Simulation summary

Within hybrid DFT (HSE06), Mo in an interstitial position (Mo_{i}) in monoclinic hafnium dioxide in P2_1/c (net spin moment: 2 μB for charge +4, 1 μB for charge +3) (remark: the spin is unsure; an unsure charge correction; the host also self-traps holes; such energies were too low in their lab check) is found to have a vertical emission energy if radiative (hole capture at charge +3) of 1.08 eV and a vertical photoionization energy (hole release from charge +4) of 2.77 eV.
Within hybrid DFT (HSE06), As on N's site next to interstitial H in wurtzite GaN in P63mc (net spin 1 μB at charge 0 and 0 μB at charge -1, in a metastable form at charge 0) (remark: one charge is never the lowest (negative U); such energies were too low in their lab check) is found to have a vertical emission energy if radiative (electron capture at charge 0) of 0.63 eV, a vertical photoionization energy (electron release from charge -1) of 2.04 eV, a vertical emission energy if radiative (hole capture at charge -1) of 1.17 eV and a vertical photoionization energy (hole release from charge 0) of 2.58 eV.
Within DFT (r2SCAN), Mg substituting for Si (Mg_{Si}) in β-trisilicon tetranitride in P6_3/m (net spin moment: 1 μB for charge -1, 0 μB for charge -2) (remark: such energies were too low in their lab check) is found to have a vertical emission energy if radiative (electron capture at charge -1) of 3.32 eV and a vertical photoionization energy (hole release from charge -1) of 1.67 eV.
An Au–F defect pair (Au_{Si}–F_{i}) in elemental silicon (net spin moment: 0 μB for charge +2, 1 μB for charge +1) was studied in DD-r2SCAN (remark: it has rearranged away from the named sites; such values missed their lab check), where its vertical emission energy if radiative (electron capture at charge +2) equals 0.96 eV and its vertical photoionization energy (hole release from charge +2) equals 0.19 eV.